First-principles data

r2SCAN+rVV10 predicts that a-Si0.56Al0.38Ca0.06Ox (remark: a learned potential made the glass) has a density of 2.443 g/cm³, a Young's modulus of 78.0 GPa, a mean coordination of the cations of 4.24, a mean bond length of 1.757 Å and a formation energy of -3.06 eV/atom. r2SCAN+rVV10 gives a-Ge–P–Te–S (5 at.% Ge, 15 at.% P, 45 at.% Te and 35 at.% S) (remark: a learned potential made the glass) a density of 4.163 g/cm³, a Young's modulus of 17.2 GPa, a mean coordination of 2.33, a mean bond length of 2.442 Å and a formation energy of -0.0126 eV/atom. a learned potential gives a-Al0.35Sr0.31Ta0.2Si0.14Ox a density of 4.517 g/cm³, a number density of 69.34 atoms/nm³ and a mean coordination of the cations of 5.372. r2SCAN+rVV10 predicts that a-Zn0.74W0.2In0.06Ox (remark: a learned potential made the glass) has a density of 5.930 g/cm³, a Young's modulus of 65.1 GPa, a mean coordination of the cations of 4.47, a mean bond length of 1.954 Å and a formation energy of -1.79 eV/atom. DFT-r2SCAN gives Co–Zr–Fe metallic glass (71 at.% Co, 17 at.% Zr and 12 at.% Fe) (remark: a learned potential made the glass) a density of 8.243 g/cm³, a mean coordination of 12.5, a mean bond length of 2.634 Å and a formation energy of -0.0214 eV/atom. r2SCAN+rVV10 predicts that a-Ta0.55Te0.45Ox (remark: a learned potential made the glass) has a density of 6.461 g/cm³, a Young's modulus of 65.0 GPa, a mean coordination of the cations of 4.90, a mean bond length of 1.957 Å and a formation energy of -2.22 eV/atom. r2SCAN+rVV10 gives a-Hf-Al-O-N (cation ratio Hf:Al = 55:45, N/(N+O) = 0.5) (remark: a learned potential made the glass) a density of 7.458 g/cm³, a Young's modulus of 168 GPa, a mean coordination of the cations of 5.08, a mean bond length of 2.028 Å and a formation energy of -2.48 eV/atom. r2SCAN+rVV10 predicts that a-Si-B-O-N (cation ratio Si:B = 72:28, N/(N+O) = 0.36) (remark: a learned potential made the glass) has a density of 2.432 g/cm³, a Young's modulus of 111 GPa, a mean coordination of the cations of 3.70, a mean bond length of 1.616 Å and a formation energy of -2.10 eV/atom. DFT-r2SCAN predicts that amorphous Ta50Si37Hf13 (remark: a learned potential made the glass) has a density of 12.18 g/cm³, a mean coordination of 11.9, a mean bond length of 2.886 Å and a formation energy of -0.326 eV/atom.